Computed values

Formula  Space group  Case  Method  Remark  Result
HfSiSe  P4/nmm  -  PBE+D3(BJ)-ATM+SOC  -  softest optical mode frequency at q = 0 (negative if unstable) 92.98 cm⁻¹
YSc2In2N5  No. 44  under biaxial strain of +1.6% in the (001) plane, other dimensions fixed  DFT-PBEsol  -  softest optical mode frequency at q = 0 (negative if unstable) 88.85 cm⁻¹; average high-frequency dielectric constant 9.668; n∞ (orientational average) 3.109
TaMo  No. 65  (001) in-plane biaxial strain of +0.8%  MACE-MPA-0 (machine-learned potential)  -  average volume per atom 16.9 Å3/atom
ordered Hf0.5Zr0.5O2  No. 115  -  vdW-DF  doubtful: it includes the strain energy of another functional's geometry  ΔEf -3.69 eV atom⁻¹